Q: What does PET-OMAD-S (machine-learned potential) give for BaSrAl<sub>8</sub> (P4/nmm) (2 + 2 superlattice)?
A: The heat of formation is -0.21 eV/atom.

Task: estimate the PET-MAD-S 1.6 (machine-learned potential) result for GeSiCSn (P3m1).
Answer: heat of formation 0.36 eV/atom

Task: estimate the DFT (PBEsol) result for LaThAg<sub>4</sub> (P6/mmm) (2 + 2 superlattice).
Answer: heat of formation -0.22 eV/atom

Q: What does DFT (PBEsol) give for SrEuTl<sub>4</sub> (P-6m2) (1 + 1 superlattice)?
A: The heat of formation is -0.39 eV/atom.

Task: estimate the r²SCAN+rVV10 result for CsVI<sub>3</sub> (P6<sub>3</sub>/mmc) (remark: doubtful: it includes the strain energy of another functional's geometry).
Answer: heat of formation -1.48 eV/atom

Q: What does DFT (r2SCAN) give for a sheet of MoS<sub>2</sub> (remark: doubtful: it includes the strain energy of another functional's geometry)?
A: The heat of formation is -0.97 eV/atom.

Task: estimate the PET-OMAD-S (machine-learned potential) result for Al<sub>3</sub>SbAs<sub>2</sub> (P3m1).
Answer: heat of formation -0.30 eV/atom

Q: What does DFT (LDA) give for LiInAu<sub>2</sub>B<sub>4</sub>C<sub>4</sub> (P-3m1) (1 + 1 superlattice) (remark: doubtful: it includes the strain energy of another functional's geometry)?
A: The heat of formation is 0.32 eV/atom.

Task: estimate the DFT (r2SCAN) result for Mo<sub>6</sub>AlIr (P-4m2) (2 + 2 superlattice).
Answer: heat of formation -0.17 eV/atom

Task: estimate the DFT (PBE) result for PtNiZn<sub>2</sub> (Pmmm).
Answer: heat of formation -0.40 eV/atom

Task: estimate the DFT (LDA) result for Fe<sub>4</sub>Sb<sub>2</sub>TeSe (P-6m2) (1 + 1 superlattice) (remark: doubtful: it includes the strain energy of another functional's geometry).
Answer: heat of formation -0.02 eV/atom

Q: What does PET-OMat-S (machine-learned potential) give for L10 CoPt (P4/mmm) (1 + 1 superlattice)?
A: The heat of formation is -0.09 eV/atom.